Simulation summary

At the LDA level, a neutral Mn interstitial in Mn2Co21B6 (Fm-3m) (29-atom cell) shows a density of electronic states g(E) within roughly 0.4 eV on either side of the Fermi level of 1.193 states/eV per atom, a degree of spin polarisation around EF of -12.47 %, a net spin magnetisation per cell of 23.79 μB and a largest single-site spin moment (m_max) of 2.091 μB. At the PBEsol level, a neutral vacant sulfur site (next to 3 Al and 1 Hg) in cubic mercury iron aluminum sulfide (HgFeAl4S8) (F-43m) (28 atoms per supercell) shows a density of electronic states g(E) within roughly 0.4 eV on either side of the Fermi level of 0.211 states/eV per atom, a degree of spin polarisation around EF of -98.32 %, a net spin magnetisation per cell of 8 μB and a largest single-site spin moment (m_max) of 3.263 μB. At the r2SCAN+rVV10 level, neutral oxygen in an interstitial position in rhombohedral chromium niobium carbide (CrNbC2) (R-3m) (28 atoms per supercell) shows a density of electronic states g(E) within roughly 0.4 eV on either side of the Fermi level of 0.359 states/eV per atom, a degree of spin polarisation around EF of 17.79 %, a net spin magnetisation per cell of 13.14 μB and a largest single-site spin moment (m_max) of 2.179 μB. In the lab, Fe3Si (Fm-3m) shows an ordered moment of 2.3 μB (DO3, for Fe, B site, neutron diffraction). At the PBE level, D03 Fe3Si shows a density of electronic states g(E) within roughly 0.4 eV on either side of the Fermi level of 0.815 states/eV per atom and a largest single-site spin moment (m_max) of 2.346 μB. At the revPBE level, a tantalum substitutional on zirconium in monoclinic hafnium zirconium titanium nitride (HfZr2Ti2N5) (C2/m) (x_Ta = 25%) shows a density of electronic states g(E) within roughly 0.4 eV on either side of the Fermi level of 0.380 states/eV per atom. According to PBEsol, a neutral vacant magnesium site (site 2 of 3) in rhombohedral ordered MgS0.8Te0.2 (R-3m) (30 atoms per supercell) has a density of electronic states g(E) within roughly 0.4 eV on either side of the Fermi level of 0.151 states/eV per atom. At the AM05 level, Hf3W3BiSb (R3) shows a density of electronic states g(E) within roughly 0.4 eV on either side of the Fermi level of 0.584 states/eV per atom. According to r2SCAN, tetragonal MnCoNi6 intermetallic (P4/mmm) has a density of electronic states g(E) within roughly 0.4 eV on either side of the Fermi level of 0.735 states/eV per atom, a degree of spin polarisation around EF of -59.31 % and a largest single-site spin moment (m_max) of 3.619 μB. According to LDA, Mn substituting for Ru in ReRuB4 (P-6m2) (1 in 4) has a density of electronic states g(E) within roughly 0.4 eV on either side of the Fermi level of 0.213 states/eV per atom. At the LDA level, a silicon substitutional on aluminum (site 1 of 2) in C14 ZrAl2 (P63/mmc) (1 in every 24 substituted) shows a density of electronic states g(E) within roughly 0.4 eV on either side of the Fermi level of 0.371 states/eV per atom. At the PBE level, monoclinic tantalum niobium carbide (Ta5NbC3) (Cm) shows a density of electronic states g(E) within roughly 0.4 eV on either side of the Fermi level of 0.403 states/eV per atom. According to LDA, a nitrogen substitutional on oxygen (next to 2 Nb) in orthorhombic strontium tantalum niobium oxide (SrTaNb2O6) (Amm2) (1 in every 18 substituted) (remark: doubtful: the average over energy may be far from the value at the Fermi level itself, and can even change the other way) has a density of electronic states g(E) within roughly 0.4 eV on either side of the Fermi level of 0.334 states/eV per atom. At the PBEsol level, tetragonal ZrCuSiP (P4/nmm) shows a density of electronic states g(E) within roughly 0.4 eV on either side of the Fermi level of 0.174 states/eV per atom. According to r2SCAN, an arsenic substitutional on tin in monoclinic tin germanide (SnGe5) (C2/m) (x_As = 25%) has a density of electronic states g(E) within roughly 0.4 eV on either side of the Fermi level of 0.135 states/eV per atom. According to LDA, neutral copper on the zinc site in trigonal copper zinc oxide (CuZnO2) (P3m1) (36 atoms per supercell) has a density of electronic states g(E) within roughly 0.4 eV on either side of the Fermi level of 0.704 states/eV per atom. According to LDA, a neutral vacant tin site in trigonal tin germanide (SnGe2) (P-3m1) (24 atoms per supercell) has a density of electronic states g(E) within roughly 0.4 eV on either side of the Fermi level of 0.265 states/eV per atom. According to PBEsol, TiVSi2 (Pmm2) has a density of electronic states g(E) within roughly 0.4 eV on either side of the Fermi level of 0.629 states/eV per atom. According to PBE, tetragonal Li2Fe2PAs (P4mm) has a density of electronic states g(E) within roughly 0.4 eV on either side of the Fermi level of 0.550 states/eV per atom. At the PBE level, neutral indium on the tellurium site in cubic indium telluride (InTe) (Fm-3m) (32 atoms per supercell) shows a density of electronic states g(E) within roughly 0.4 eV on either side of the Fermi level of 0.393 states/eV per atom. According to PBE, an iridium substitutional on platinum (11-fold site) in tetragonal Pt5SbSi (P4/mmm) (x_Ir = 5%) has a density of electronic states g(E) within roughly 0.4 eV on either side of the Fermi level of 0.371 states/eV per atom. At the PBEsol level, rhombohedral ordered Sn0.5Ge0.25Si0.25 (R-3m) shows a density of electronic states g(E) within roughly 0.4 eV on either side of the Fermi level of 0.151 states/eV per atom. At the r2SCAN+SOC level, GeSiN2 (I-42d) shows a density of electronic states g(E) within roughly 0.4 eV on either side of the Fermi level of 0.089 states/eV per atom. At the r2SCAN level, Hf2Zr3NbN6 (P2/m) shows a density of electronic states g(E) within roughly 0.4 eV on either side of the Fermi level of 0.308 states/eV per atom. At the PBE+D3(BJ) level, monoclinic W3MoTe4Se4 (Pm) shows a density of electronic states g(E) within roughly 0.4 eV on either side of the Fermi level of 0.278 states/eV per atom and an enthalpy of mixing ΔH_mix from the Pm end members W3MoTe8 and W3MoSe8 of -9.719 meV/atom. At the PBE level, tetragonal Sr4MoWCr2O12 (I4/mmm) (remark: not the ground state) shows a density of electronic states g(E) within roughly 0.4 eV on either side of the Fermi level of 0.270 states/eV per atom, a degree of spin polarisation around EF of 14.90 % and a largest single-site spin moment (m_max) of 2.223 μB. At the PBEsol level, an antimony substitutional on rhenium in tetragonal cesium gallium rhenium oxide (CsGaRe2O6) (P4/mmm) (1 in every 6 substituted) shows a density of electronic states g(E) within roughly 0.4 eV on either side of the Fermi level of 0.389 states/eV per atom. At the PBE+D3(BJ) level, an antimony substitutional on selenium (site 1 of 3) in trigonal TiMoSSe3 (P3m1) (1 in every 12 substituted) shows a density of electronic states g(E) within roughly 0.4 eV on either side of the Fermi level of 0.335 states/eV per atom. According to PBEsol, a lead substitutional on titanium (site 2 of 2) in orthorhombic Ti2HfCN2 (Imm2) (1 in every 10 substituted) has a density of electronic states g(E) within roughly 0.4 eV on either side of the Fermi level of 0.340 states/eV per atom. At the r2SCAN level, a molybdenum substitutional on titanium in tetragonal TiHfCN (I-4m2) (1 in every 8 substituted) shows a density of electronic states g(E) within roughly 0.4 eV on either side of the Fermi level of 0.264 states/eV per atom. At the PBEsol level, a neutral Ti vacancy in ZrTi4N5 (I4/m) (30-atom cell) shows a density of electronic states g(E) within roughly 0.4 eV on either side of the Fermi level of 0.332 states/eV per atom. According to PBEsol, rhombohedral HfTiNO (R3m) has a density of electronic states g(E) within roughly 0.4 eV on either side of the Fermi level of 0.414 states/eV per atom. According to r2SCAN, a copper substitutional on nickel in cubic cobalt nickel silicide (Co3NiSi8) (Pm-3m) (1 in every 4 substituted) (remark: doubtful) has a density of electronic states g(E) within roughly 0.4 eV on either side of the Fermi level of 0.258 states/eV per atom.